Computed values

compound; symmetry; system; method; remark; formation energy [eV/atom]; lab value
PbZnO₂; P2₁/m; -; DFT-PBEsol; -; -1.15; -
BiSbSe3; R3m; sheet, 1 layer; PBE+D3(BJ); -; -0.26; -
BaSrH₃NSe₆; P6̄2c; -; LAK; doubtful: it includes the strain energy of another functional's geometry; -0.58; -
tetragonal BiOI; P4/nmm; sheet, 1 layer; PBE+D3(BJ); -; -1.13; -
Pt₃Au; Pm3̄m; -; PW91; -; 0.07; -
Ta2CSe; Imm2; -; DFT-PBEsol; -; -0.41; -
1T-hafnium disulfide; -; -; SevenNet-0 (machine-learned potential); doubtful: it includes the strain energy of another functional's geometry; -1.55; -
Hf₃NbN₄; Pm3̄m; -; DFT-PBEsol; -; -1.77; -
Ag₂As₂S₃Te₂Se; Cm; -; PBE+rVV10L; doubtful: it includes the strain energy of another functional's geometry; 0.03; -
ZrCo₆Si₅Ge; P6mm; -; DFT (LDA); -; -0.67; -
SrPbLa4O8; Amm2; -; DFT-r2SCAN; -; -3.12; -
NaLi2N3C3O3; Cm; -; DFT-PBE; -; -1.01; -
CoPdPt₂Ge₂Si₂; I4mm; -; DFT-PBEsol; -; -0.46; -
hexagonal molybdenum phosphide; -; -; DFT (LDA); -; -0.77; -
chalcopyrite cadmium silicon arsenide; I4̄2d; -; DFT-PBE; -; -0.13; formation enthalpy -74.5 kJ/mol
W3S4Se2; Cm; sheet, 1 layer; optB88-vdW; doubtful: it includes the strain energy of another functional's geometry; -0.77; -
SrTiGeO5; P21/c; -; RPBE; doubtful: it includes the strain energy of another functional's geometry; -2.44; -
VNiSi; F4̄3m; -; DFT-PBEsol; -; -0.36; -
Cd₃SSe₂; Cmc2₁; -; PW91; doubtful: it includes the strain energy of another functional's geometry; -0.63; -
TiSiO4; C2/m; -; DFT-PBEsol; -; -2.87; -
Sc₃AlInN₅; Imm2; -; r²SCAN+rVV10; doubtful: it includes the strain energy of another functional's geometry; -1.58; -
Pb₂ZrTiO₆ (PZT 50/50); Imm2; -; SevenNet-0 (machine-learned potential); -; -2.40; -
1T-PtSSe; -; -; DFT-PBE; doubtful: it includes the strain energy of another functional's geometry; -0.33; -
Zn₃O₂S; Imm2; -; MACE-MPA-0 (machine-learned potential); -; -1.24; -